First-principles data

| compound | space group | case | functional | remark | result |
|---|---|---|---|---|---|
| ordered AgBr0.25Cl0.75 | Amm2, No. 38 | - | HSEsol | - | calculated energy gap 2.39 eV |
| LaCuZnGa2 | I-4m2, No. 119 | - | optB88-vdW | doubtful: it includes the strain energy of another functional's geometry | formation enthalpy -0.50 eV per atom |
| ordered Ba0.8Sr0.2O | I4/m, No. 87 | - | r2SCAN+D4 | - | ε(0) 48.9 |
| TaVAl | Imma, No. 74 | - | DFT (PBEsol) | - | bulk modulus 184 GPa |
| MoRuIrO6 | P3m1, No. 156 | under biaxial strain of -0.5% in the (0001) plane | PBEsol+U | - | magnetic moment per atom 0.22 μ_B/atom |
| CaZrCo2 | P4/mmm | - | HSE06 hybrid DFT | doubtful | mean density of states in a window of roughly ±0.2 eV centred on EF 0.625 states/eV per atom |
| LaYAgZn | F-43m, No. 216 | - | HSE06 hybrid DFT | without LO-TO splitting | maximum zone-center phonon frequency (no LO-TO splitting) 127 cm^-1 |
| ordered V2Si0.25Ge0.75 | P422, No. 89 | fixed Mo8SiGe3 cell | r2SCAN meta-GGA | - | mean distance to the closest neighbouring atom 2.476 Å; mean bond length between the V site and its 5 nearest neighbours 2.590 Å |